BEEF-vdW predicts that the tetragonal As1 Sc4 Se4(001) surface (I4/m) (8.1 Å thick film) has a density of states N(E) averaged over approximately EF ± 0.2 eV of 0.381 states/eV per atom. r²SCAN gives the (111) surface of L12 Pt3In (Pm-3m) (6.9 Å film) a density of states N(E) averaged over approximately EF ± 0.2 eV of 0.829 states/eV per atom. PBEsol predicts that tetragonal intermetallic Ag2Zn2Sn (P4/mbm) has a density of states N(E) averaged over approximately EF ± 0.2 eV of 0.315 states/eV per atom. HISS gives Ti2In2N (R-3m) a density of states N(E) averaged over approximately EF ± 0.2 eV of 0.410 states/eV per atom.